DFT results

Q: What does MACE-MPA-0 (machine-learned potential) give for NbMoCN (P3m1, No. 156)?
A: The lowest optical phonon at the zone centre (negative if imaginary) is 139.5 cm⁻¹.